{"formula": "Ra2CuGe2O7", "sg": "P-421m, tetragonal", "xc": "r2SCAN+U", "enthalpy of formation [eV/atom]": -2.22}
{"formula": "La4Sn5Si2", "sg": "P2/m, monoclinic", "xc": "r²SCAN", "Si–Si nearest-neighbor distance [angstrom]": 2.38, "nearest-neighbour bond length d(Sn–Si) [angstrom]": 2.71, "Sn–Sn nearest-neighbor distance [angstrom]": 2.99, "nearest-neighbour bond length d(La–Si) [angstrom]": 3.28}
{"formula": "EuMg2OsH8", "sg": "P-3m1", "xc": "r²SCAN", "DOS effective mass md* of the conduction band [m_0]": 0.93, "electron effective density of states (Nc) at 300 K [per cm³]": 2.3e+19, "separation between the lowest conduction band and the next one of the same spin [eV]": 1.21, "spin splitting between the conduction band edges [eV]": 0.25, "effective mass (holes) [m_0]": 2.5, "mh* (DOS) [m_0]": 1.7}
{"formula": "CuAgIn", "sg": "Pnma", "xc": "r²SCAN", "ρλ product along the least favorable axis [×10⁻¹⁶ Ω m²]": 14.3}
{"formula": "RaHI", "sg": "P4/nmm, tetragonal", "xc": "r2SCAN+rVV10", "theoretical minimum direct band gap with spin-orbit coupling [eV]": 3.18}
{"formula": "Mg3Zr2In3", "sg": "Pmmm, orthorhombic", "xc": "r²SCAN", "real part of the dielectric function at 633 nm": 3.9, "imaginary permittivity ε″ at 633 nm": 22}
{"formula": "KFeTc2O8", "sg": "C2/m, monoclinic", "xc": "r2SCAN+U", "theoretical bandgap [eV]": 0.00}
{"formula": "Ba4SrGa5Sn", "sg": "P-6m2, hexagonal", "xc": "r²SCAN", "volume [Å³ per atom]": 30.4}